First-principles data

formula  symmetry  case  method  remark  result
polar orthorhombic (Pca21) ZrO2 with Al on 12.5% of the cation sites and compensating vacancies on 3.12% of the O sites  -  clamped to the polar phase's (111) plane at +2% biaxial strain, in its own lowest orientation, one quasi-random Zr28Al4O62 cell  HSE06 on r2SCAN+rVV10 geometries  not checked against measurements; the polar phase is strongly distorted; the best-oriented polar phase is strongly distorted  energy of the highest filled state with respect to the polar Pca2_1 film's, with the anions as the alignment reference 0.04 eV; conduction band edge relative to that of the polar Pca21 film, with levels aligned at the anions -0.03 eV
Al3Sc  Pm-3m, no. 221  rhodium atoms randomly occupying aluminum lattice sites, 12.0 per 100 lattice sites, or 16% of the Al sites, atoms at rest, averaged over directions  PBEsol + Kubo-Greenwood  -  residual resistivity ρ0 116 μΩ-cm; concentration-normalised residual resistivity of the defects 9.7 μΩ cm per % of sites
SiGe (F-43m) with 6.25% of the Si atoms replaced by Se (1.5×10²¹ cm⁻³)  -  ordered alloy, periodic array of neutral dopants, at the undoped r2SCAN lattice, site symmetry -43m, no spin-orbit coupling  HSE06 on r2SCAN geometries  not checked against measurements; its carriers are neither clearly free nor bound; the conduction band edge is ill-defined  ΔE of the lowest split CBM level (doped minus undoped) -0.459 eV; CB-edge spectral weight in the lowest split level 50 %; shift with doping of the next-to-lowest level of the split conduction band minimum (CBM) 0.152 eV; spectral weight of the second-lowest level of the split conduction band edge 45 %
bare Mo(110)  -  Cl atom (in Cl3OW; bonded to W, and to 3 Mo of the surface) of reacted WOCl4 (split into Cl3OW (on Mo) and Cl (on Mo)), coverage 0.89 per nm²  PBEsol ΔSCF on r2SCAN+rVV10 geometries  its lab check passed, but had no case like this; other products may be lower  Cl 2p3/2 core-level binding energy relative to EF (calibrated against one experimental peak) 199.69 eV